Computed values

With PBE+D3(BJ), we obtain for a Bi dopant on a Te site (next to 1 Mo and 2 W) in orthorhombic Mo1 Se4 Te4 W3 (No. 25) (1/8 substitution) a theoretical largest energy gap near the Fermi level of 0.562 eV and a theoretical highest occupied to lowest unoccupied eigenvalue gap of 0.000 eV.